Computed values

We ran r2SCAN molecular dynamics on the recoil ejection of HfBr from the surface of monoclinic HfO2(-111), initially bare, with O replaced by 2 Br at 0.8 per nm² (kick along the outward normal to the group HfBr as a whole with ligands that it shared with its neighbours, which has 6 Hf-O and 1 Br-Hf bonds to the surface and whose Hf lies 2.67 Å below the highest atom, 1.31 nm² cell at 0 K, one trajectory after a recoil of 20.61 eV) and found that its potential energy change at 120.48 fs is 10.75 eV, its potential energy change at 143.96 fs is 11.69 eV, its potential energy change at 170.73 fs is 12.44 eV, its potential energy change at 199.67 fs is 14.20 eV, its potential energy change at 229.71 fs is 13.64 eV and its potential energy change at 262.84 fs is 13.39 eV.

We ran r2SCAN molecular dynamics on one impact of a neutral 25 eV Xe atom on bare Cu(111) (incident along the normal, aimed at a point 0.1 Å from the highest Cu atom, on a line that passes 0.10 Å from Cu at the top and 1.36 Å from Cu 2.1 Å below the top, slab at 0 K, depths below the host's highest atom, negative above it) (remark: one trajectory, not a mean) and found that its potential energy change at 64.8 fs is 10.01 eV, its potential energy change at 105 fs is 12.63 eV, its potential energy change at 236.6 fs is 11.51 eV, its potential energy change at 356.1 fs is 6.06 eV, its potential energy change at 430.3 fs is 4.12 eV and its potential energy change at 538 fs is 4.97 eV.

When one impact of a neutral 25 eV Ar atom on Si(100)-(2×1), with one Cl on each dimer atom, after 3.4 exchanges per nm² of Cl for F (incident along the normal, on a line that passes 1.55 Å from F 1.5 Å above the top and 1.89 Å from Si at the top, slab at 0 K, depths below the host's highest atom, negative above it) is calculated with r2SCAN molecular dynamics (remark: one trajectory, not a mean), the potential energy change at 38.6 fs is 3.24 eV, the potential energy change at 45.5 fs is 6.05 eV, the potential energy change at 65 fs is 13.01 eV, the potential energy change at 84.9 fs is 14.68 eV, the potential energy change at 251.6 fs is 15.07 eV and the potential energy change at 374.5 fs is 8.98 eV.

When one impact of a neutral 25 eV Ar atom on Mo(110) + 0.5 ML O (3-fold hollow, 2×1) (incident along the normal, on a line that passes 0.97 Å from Mo 0.1 Å below the top and 1.70 Å from Mo at the top, slab at 0 K, depths below the host's highest atom, negative above it) is calculated with r2SCAN molecular dynamics (remark: one trajectory, not a mean), the potential energy change at 38 fs is 11.64 eV, the potential energy change at 53.2 fs is 8.20 eV, the potential energy change at 65.1 fs is 10.78 eV, the potential energy change at 76.2 fs is 10.99 eV, the potential energy change at 97.8 fs is 11.56 eV and the potential energy change at 108.6 fs is 12.79 eV.

We ran r2SCAN molecular dynamics on the recoil ejection of F from the surface of initially bare W(110), then modified (added F: 14.2 per nm²) (kick along the outward normal to the F atom, which has 2 F-W bonds to the surface and is outermost, 0.85 nm² cell at 0 K, one trajectory after a recoil of 5.66 eV) and found that its potential energy change at 7.38 fs is 1.22 eV, its potential energy change at 16.2 fs is 2.82 eV, its potential energy change at 25.38 fs is 3.79 eV, its potential energy change at 39.2 fs is 4.39 eV and its potential energy change at 55.61 fs is 4.58 eV.

We ran r2SCAN molecular dynamics on one impact of a neutral 25 eV O atom on β-Si3N4(0001) (clean, reconstructed surface) (incident along the normal, aimed at a point 0.1 Å from the highest Si atom, on a line that passes 0.10 Å from Si 0.6 Å below the top and 1.66 Å from N at the top, slab at 0 K, depths below the host's highest atom, negative above it) (remark: one trajectory, not a mean) and found that its potential energy change at 0.5 fs is -0.11 eV, its potential energy change at 4.1 fs is -0.28 eV, its potential energy change at 7.7 fs is -0.72 eV, its potential energy change at 11.3 fs is -0.10 eV, its potential energy change at 14.9 fs is 17.17 eV and its potential energy change at 18.8 fs is 3.18 eV.

When one impact of a neutral 50 eV Ar atom on bare TiN(100) slab (incident at 55° from the normal, on a line that passes 1.00 Å from N at the top and 0.68 Å from Ti 0.2 Å below the top, slab at 0 K, depths below the host's highest atom, negative above it) is calculated with r2SCAN molecular dynamics (remark: one trajectory, not a mean), the potential energy change at 0.8 fs is -0.03 eV, the potential energy change at 5 fs is -0.04 eV, the potential energy change at 9.2 fs is -0.04 eV, the potential energy change at 13.4 fs is -0.01 eV, the potential energy change at 17.6 fs is 0.12 eV and the potential energy change at 21.8 fs is 0.77 eV.

We ran r2SCAN molecular dynamics on the recoil ejection of AlF2 from the surface of non-crystalline Al2O3 with OH, rearranged, then with added HF at an areal density of 7.2 nm⁻² (kick along the outward normal to the group AlF2 as a whole, which has 1 Al-O and 2 Al-F bonds to the surface and whose Al lies 1.99 Å below the highest atom, 1.11 nm² cell at 0 K, one trajectory after a recoil of 11.28 eV) (remark: may be off, as the trajectory didn't conserve energy well; a learned potential made the glass) and found that its potential energy change at 104.8 fs is 6.55 eV, its potential energy change at 125.8 fs is 6.62 eV, its potential energy change at 149.8 fs is 5.74 eV and its potential energy change at 173.54 fs is 6.19 eV.

We ran r2SCAN molecular dynamics on one impact of a neutral 25 eV Ar atom on reconstructed F-terminated a-SiO2 surface (incident along the normal, aimed at a point 0.1 Å from the highest atom, which is F, on a line that passes 0.10 Å from F 0.8 Å above the top and 1.02 Å from Si 0.4 Å below the top, slab at 0 K, depths below the host's highest atom, negative above it) (remark: the total energy wasn't well conserved; one trajectory, not a mean; a learned potential made the glass) and found that its potential energy change at 1.2 fs is 0.00 eV, its potential energy change at 7.1 fs is 0.15 eV, its potential energy change at 13.1 fs is 2.13 eV, its potential energy change at 20 fs is 10.17 eV, its potential energy change at 41.5 fs is 7.14 eV and its potential energy change at 74.8 fs is 10.25 eV.

We ran r2SCAN molecular dynamics on the recoil ejection of Ge from the surface of O-modified Ge(100) (3.1 O atoms/nm² added to the clean p(2×2) buckled-dimer surface) (kick along the outward normal to the Ge atom, which has 1 Ge-Ge and 3 Ge-O bonds to the surface and is outermost, 1.28 nm² cell at 0 K, one trajectory after a recoil of 4.322 eV) (remark: may be off, as the trajectory didn't conserve energy well) and found that its potential energy change at 16.39 fs is 0.89 eV, its potential energy change at 34.39 fs is 1.65 eV, its potential energy change at 58.39 fs is 2.27 eV, its potential energy change at 88.39 fs is 2.72 eV, its potential energy change at 124.39 fs is 3.13 eV and its potential energy change at 169.39 fs is 3.44 eV.

When the recoil ejection of Zn from the surface of Br-for-OH exchanged (3.4 nm⁻²) reconstructed amorphous InGaZnO4 with OH (kick along the outward normal to the Zn atom, which has 3 Zn-O and 1 Zn-Br bonds to the surface and lies 1.80 Å below the highest atom, 1.16 nm² cell at 0 K, one trajectory after a recoil of 13.34 eV) is calculated with r2SCAN molecular dynamics (remark: a learned potential made the glass), the potential energy change at 73.02 fs is 6.49 eV, the potential energy change at 89.52 fs is 7.41 eV, the potential energy change at 109.02 fs is 8.27 eV, the potential energy change at 136.02 fs is 9.37 eV, the potential energy change at 175.02 fs is 10.07 eV and the potential energy change at 235.02 fs is 10.50 eV.